DFT results

| crystal | symmetry | method | remark | result |
|---|---|---|---|---|
| AlCuNiPt | F-43m | GGA-PBE | - | density 10.86 g/cm³; mean distance to the nearest neighbour 2.576 Å; lattice constant a 5.949 Å; mean distance from the Pt site to its 8 nearest neighbours 2.576 Å |
| CrMgO2 | P4/mmm | GGA-PBEsol | not the ground state | density 4.488 g/cm³; mean distance to the nearest neighbour 1.996 Å; lattice constant a 3.752 Å; lattice constant c 2.846 Å; mean distance from the Cr site to its 4 nearest neighbours 1.876 Å |